First-principles data

Task: estimate the r2SCAN result for HfRh2Cu in Fm-3m.
Answer: imaginary part of the interband dielectric function at 3 eV 16 and imaginary part of the interband dielectric function at 5 eV 10

Q: What does r2SCAN give for La3Ta2N6 in I4/mmm?
A: The imaginary part of the interband dielectric function at 0.5 eV is 0.82, the imaginary part of the interband dielectric function at 0.75 eV is 0.74, the imaginary part of the interband dielectric function at 1 eV is 1.3, the imaginary part of the interband dielectric function at 1.25 eV is 2.4, the imaginary part of the interband dielectric function at 1.5 eV is 2.1 and the imaginary part of the interband dielectric function at 2 eV is 1.5.

Q: What does r2SCAN give for Ca2Pd3PtAs4 in P-4m2?
A: The imaginary part of the interband dielectric function at 3 eV is 8.0 and the imaginary part of the interband dielectric function at 5 eV is 6.6.

Task: estimate the r2SCAN+rVV10 result for Y5SnSe4 in I4/m.
Answer: imaginary part of the interband dielectric function at 0.5 eV 27, imaginary part of the interband dielectric function at 0.75 eV 8.4, imaginary part of the interband dielectric function at 1 eV 3.4, imaginary part of the interband dielectric function at 1.25 eV 2.0, imaginary part of the interband dielectric function at 1.5 eV 2.2 and imaginary part of the interband dielectric function at 2 eV 5.1

Q: What does r2SCAN give for Pd2Au8Zn in C2/m?
A: The imaginary part of the interband dielectric function at 3 eV is 8.5 and the imaginary part of the interband dielectric function at 5 eV is 5.1.

Q: What does r2SCAN give for V2Ni3B2 in Cmmm?
A: The imaginary part of the interband dielectric function at 3 eV is 19 and the imaginary part of the interband dielectric function at 5 eV is 8.0.

Q: What does r2SCAN+rVV10 give for TlAg2InSe4 in I-4?
A: The imaginary part of the interband dielectric function at 3 eV is 5.8 and the imaginary part of the interband dielectric function at 5 eV is 7.6.

Task: estimate the r2SCAN result for Y2Au15In2 in R-3m.
Answer: imaginary part of the interband dielectric function at 3 eV 9.9 and imaginary part of the interband dielectric function at 5 eV 4.8

Task: estimate the r2SCAN result for Ti3Se in I-4.
Answer: imaginary part of the interband dielectric function at 0.5 eV 65, imaginary part of the interband dielectric function at 0.75 eV 51, imaginary part of the interband dielectric function at 1 eV 40, imaginary part of the interband dielectric function at 1.25 eV 35, imaginary part of the interband dielectric function at 1.5 eV 32 and imaginary part of the interband dielectric function at 2 eV 24

Q: What does r2SCAN give for TiNiPd3 in C2/m?
A: The imaginary part of the interband dielectric function at 3 eV is 20 and the imaginary part of the interband dielectric function at 5 eV is 6.5.

Q: What does r2SCAN give for NbFe in Pm-3m?
A: The imaginary part of the interband dielectric function at 3 eV is 23 and the imaginary part of the interband dielectric function at 5 eV is 14.

Q: What does r2SCAN give for Ba2MgIr2Ga in Ibam?
A: The imaginary part of the interband dielectric function at 0.5 eV is 48, the imaginary part of the interband dielectric function at 0.75 eV is 24, the imaginary part of the interband dielectric function at 1 eV is 21, the imaginary part of the interband dielectric function at 1.25 eV is 20, the imaginary part of the interband dielectric function at 1.5 eV is 21 and the imaginary part of the interband dielectric function at 2 eV is 19.